At the r²SCAN level, Rh3CuIn4 (I4/mmm) shows a mean Bader charge on rhodium atoms of -0.74 e, a mean Bader charge on copper atoms of -0.11 e and a mean Bader charge on indium atoms of 0.58 e.

According to r²SCAN, strontium hexagallate magnetoplumbite has a bulk-to-shear modulus ratio of 2.31, a longitudinal sound velocity of 7.11 km/s, a transverse speed of sound of 3.72 km/s, a mean acoustic wave velocity of 4.16 km/s, a Debye temp. of 569 K and a minimum lattice thermal conductivity of 1.7 W m-1 K-1.

According to r²SCAN, W2Ir3B5 (Imm2) has a 11 component of the elastic stiffness tensor in Voigt notation of 630 GPa, a 12 component of the elastic stiffness tensor in Voigt notation of 162 GPa, a 13 component of the elastic stiffness tensor in Voigt notation of 151 GPa, a 22 component of the elastic stiffness tensor in Voigt notation of 681 GPa, a 23 component of the elastic stiffness tensor in Voigt notation of 233 GPa and a 33 component of the elastic stiffness tensor in Voigt notation of 528 GPa.

According to r²SCAN, FrReF6 (R-3m) has an effective mass of electrons in the (001) plane of 15 m0 and an effective mass of electrons along the crystallographic c axis of 16 m0.

At the r²SCAN level, the 121Sb Mössbauer spectrum of Ni3Sb2 (Ibam) shows a δ_IS (Sb, rel. to InSb) of 0.51 mm/s, a nuclear quadrupole coupling constant of antimony of -4.06 mm/s, a V_zz at the Sb nucleus of 9.25 ×10²¹ V/m² and a Sb-site field-gradient asymmetry parameter of 0.16.

According to r²SCAN, TmRhB4 (Pbam) has a 11 component of the elastic stiffness tensor in Voigt notation of 488 GPa, a 12 component of the elastic stiffness tensor in Voigt notation of 117 GPa, a 13 component of the elastic stiffness tensor in Voigt notation of 109 GPa, a 22 component of the elastic stiffness tensor in Voigt notation of 485 GPa, a 23 component of the elastic stiffness tensor in Voigt notation of 113 GPa and a 33 component of the elastic stiffness tensor in Voigt notation of 409 GPa.

According to r2SCAN+U, PbV6O11 (Cc) has an average atomic basin volume of lead from Bader analysis of 19.6 Å3, an average atomic basin volume of vanadium from Bader analysis of 7.6 Å3 and an average atomic basin volume of oxygen from Bader analysis of 11.6 Å3.

At the r²SCAN level, Zr3C2Sb (P63/mmc) shows a real dielectric function ε_1(633 nm) of -6.1 and an imaginary part of the dielectric function at 633 nm of 18.

According to r²SCAN, La3CoGa (C2/m) has a ΔE_f of -0.25 eV atom⁻¹.

At the r²SCAN level, Y2RhCu (P2_1/m) shows a plasma energy of 3.88 eV, a Fermi velocity v_F (rms) of 4.02 ×10⁵ m/s, a ρ·λ of 14.1 ×10⁻¹⁶ Ω m², a smallest intraband plasma frequency of 3.07 eV, a largest intraband plasma frequency of 4.55 eV and a ρλ product along the best axis of 10.3 ×10⁻¹⁶ Ω m².

At the r²SCAN level, In2GeS4 (Pnma) shows a V_zz at the Ge nucleus of -6.80 ×10²¹ V/m², a Ge-site field-gradient asymmetry parameter of 0.48, a Ge NQCC (absolute value) of 32.2 MHz and a position of the highest-frequency peak in the germanium NQR spectrum of 5.27 MHz.

According to r2SCAN+rVV10, Rb2Pu2SnSe6 (C2/m) has a mean Bader charge on rubidium atoms of 0.81 e, a mean Bader charge on plutonium atoms of 1.75 e, a mean Bader charge on tin atoms of 1.37 e and a mean Bader charge on selenium atoms of -1.08 e.

According to r²SCAN, lead bismuth oxybromide (Cmcm) has a Br NQCC (absolute value) of 20.3 MHz and a position of the highest-frequency peak in the bromine NQR spectrum of 10.2 MHz.

At the r2SCAN+U level, RbVF4 (C2/c) shows a net magnetization of 0.25 T.

At the r²SCAN level, Mg2Ag7 (Cmcm) shows a 4d orbital population per Ag atom (occupied states) of 9.9 and an E_F-referenced center of mass of the occupied Ag 4d partial DOS of -5.00 eV.

At the r²SCAN level, RbSb2(C2O4)F5 (P2_12_12_1) shows a 4p orbital population per Rb atom (occupied states) of 6.0, an occupied Rb 4p band center relative to the valence band maximum of -8.62 eV, a 5s orbital population per Sb atom (occupied states) of 1.7, an occupied Sb 5s band center relative to the valence band maximum of -5.72 eV, a 5p orbital population per Sb atom (occupied states) of 1.2 and an occupied Sb 5p band center relative to the valence band maximum of -4.16 eV.

According to r²SCAN, Ce3Os (Pnma) has a total spin moment (SOC included) of 3.45 μB per formula unit.

According to r²SCAN, MgNiSn2 (Cmcm) has a ΔE_f of -0.12 eV atom⁻¹.

At the r2SCAN+U level, BiMnO3 (C2/c) shows an average atomic basin volume of bismuth from Bader analysis of 18.0 Å3, an average atomic basin volume of manganese from Bader analysis of 7.9 Å3 and an average atomic basin volume of oxygen from Bader analysis of 12.2 Å3.

According to r²SCAN, Ba2Sr3GaAl5 (P-6m2) has a Ga NQCC (absolute value) of 10.4 MHz and a position of the highest-frequency peak in the gallium NQR spectrum of 5.18 MHz.

According to r²SCAN, TiTa5W4 (P4/mmm) has an atomic volume of 17.0 Å3/atom.

At the r²SCAN level, Ba2CaAg (P4mm) shows a 5p orbital population per Ba atom (occupied states) of 6.0, an E_F-referenced center of mass of the occupied Ba 5p partial DOS of -14.62 eV, a 4d orbital population per Ag atom (occupied states) of 9.9 and an E_F-referenced center of mass of the occupied Ag 4d partial DOS of -4.88 eV.

At the HSE level, Ca4SbNSe (Cmcm) shows a computed minimum direct band gap of 1.90 eV, a computed band gap including spin-orbit coupling of 1.44 eV and a computed SOC-corrected minimum direct gap of 1.85 eV.

At the r²SCAN level, Y4RhIn3 (P4/mmm) shows a ρλ along the worst axis of 51.4 ×10⁻¹⁶ Ω m².